When the gas-phase protolysis Ru(Me-amd)2(CO)2 + CH3CH(CH3)OH → Ru(CH3CH(CH3)O)(Me-amd)(CO)2 + HMe-amd (HMe-amd: N,N'-dimethylacetamidine, Me-amd: N,N'-dimethylacetamidinate) is calculated with ωB97X-V, the Ru-O distance (new bond in the first product) is 1.93 Å, the Ru-O Mayer bond order (new bond in the first product) is 0.78 and the Hirshfeld charge on the Ru in the first product is 0.47 e.